- Li<sub>2</sub>PtH<sub>4</sub> (I4/mmm, tetragonal): DFT-PBEsol formation energy from the elements -0.46 eV atom⁻¹
- YPd<sub>2</sub>Zn (Fm-3m, cubic): DFT-PBEsol formation energy from the elements -0.70 eV atom⁻¹
- SrIrRhSe<sub>6</sub> (P312, trigonal): DFT-HSE06 formation energy from the elements -0.58 eV atom⁻¹
- YTaB<sub>4</sub> (P6/mmm, hexagonal): MS1 formation energy from the elements -0.70 eV atom⁻¹
- BaIn2Se4 (I422): DFT-PBEsol formation energy from the elements -1.00 eV atom⁻¹
- Ni<sub>2</sub>AgZn (P4/mmm, tetragonal): RPA@r2SCAN formation energy from the elements 0.01 eV atom⁻¹
- Cs<sub>3</sub>Ag<sub>2</sub>Br (P4/mmm, tetragonal): SevenNet-l3i5 (machine-learned potential) formation energy from the elements -0.55 eV atom⁻¹
- LaZr<sub>3</sub>N<sub>4</sub> (Pm-3m, cubic): DFT-r2SCAN formation energy from the elements -1.64 eV atom⁻¹
- Co2In3 (P-3m1): SCAN (remark: doubtful: it includes the strain energy of another functional's geometry) formation energy from the elements 0.06 eV atom⁻¹
- GaScGe2O7 (C2): DFT-r2SCAN formation energy from the elements -2.32 eV atom⁻¹
- In<sub>2</sub>AlGaNAs<sub>3</sub> (Cm, monoclinic): DFT-HSE06 formation energy from the elements -0.32 eV atom⁻¹
- Pb<sub>4</sub>S<sub>6</sub>SeTe (R3m, rhombohedral): TM (remark: doubtful: it includes the strain energy of another functional's geometry) formation energy from the elements -0.18 eV atom⁻¹